Computed values

compound	space group	system	theory	volume per atom [Å³/atom]
Rh3NiAl6	Amm2	at 4 GPa	HSE06	13.1
CdHgZn2Te4	Pm, No. 6	-	HSE06	32.0